{"formula": "HfNbPtS6", "sg": "P3m1", "case": "+2% uniaxial strain along [11-20]", "xc": "r²SCAN+D3(BJ)", "reflectivity at 589 nm [%]": 36.22, "refractive index at a wavelength of 589 nm": 3.717, "extinction coefficient κ (λ = 589 nm)": 1.030, "refractive index at a wavelength of 193 nm": 2.169, "extinction coefficient κ (λ = 193 nm)": 1.801}
{"formula": "Hf3GeO", "sg": "Cmcm", "case": "+1.2% uniaxial strain along [100]", "xc": "GGA-PBEsol", "reflectivity at 589 nm [%]": 49.08, "refractive index at a wavelength of 589 nm": 3.115, "extinction coefficient κ (λ = 589 nm)": 2.746, "refractive index at a wavelength of 193 nm": 1.812, "extinction coefficient κ (λ = 193 nm)": 1.910}
{"formula": "Hg6STe5", "sg": "P3m1", "xc": "r²SCAN", "reflectivity at 589 nm [%]": 33.36, "refractive index at a wavelength of 589 nm": 3.486, "extinction coefficient κ (λ = 589 nm)": 0.894, "refractive index at a wavelength of 193 nm": 1.516, "extinction coefficient κ (λ = 193 nm)": 1.958}
{"formula": "WPtS3Se", "sg": "Pm", "xc": "rev-vdW-DF2", "reflectivity at 589 nm [%]": 37.67, "refractive index at a wavelength of 589 nm": 2.976, "extinction coefficient κ (λ = 589 nm)": 1.813, "refractive index at a wavelength of 193 nm": 1.804, "extinction coefficient κ (λ = 193 nm)": 1.879}
{"formula": "Lu2Mo2C3", "sg": "C2/m", "case": "+1.5% biaxial strain in the (001) plane, other dimensions held", "xc": "r²SCAN", "reflectivity at 589 nm [%]": 44.36, "refractive index at a wavelength of 589 nm": 3.231, "extinction coefficient κ (λ = 589 nm)": 2.308, "refractive index at a wavelength of 193 nm": 2.034, "extinction coefficient κ (λ = 193 nm)": 2.047}
{"formula": "IrAlO4", "sg": "I4_1md", "case": "at 10 GPa", "xc": "MS-B86bl", "reflectivity at 589 nm [%]": 25.68, "refractive index at a wavelength of 589 nm": 2.323, "extinction coefficient κ (λ = 589 nm)": 1.209, "refractive index at a wavelength of 193 nm": 2.376, "extinction coefficient κ (λ = 193 nm)": 0.899}
{"formula": "Sc2Zn", "sg": "I4/mmm", "case": "on the lattice of Sc2Ag", "xc": "DFT-LDA", "reflectivity at 589 nm [%]": 51.23, "refractive index at a wavelength of 589 nm": 2.450, "extinction coefficient κ (λ = 589 nm)": 2.862, "refractive index at a wavelength of 193 nm": 0.691, "extinction coefficient κ (λ = 193 nm)": 2.189}
{"formula": "hexagonal BaF2", "case": "at 16 GPa", "xc": "HSE06+BSE", "reflectivity at 589 nm [%]": 7.738, "refractive index at a wavelength of 589 nm": 1.771, "refractive index at a wavelength of 193 nm": 2.027, "extinction coefficient κ (λ = 193 nm)": 0.000, "experimental value": "BaF2 (Fm-3m) at ambient pressure: refractive index 1.45 (infrared window)"}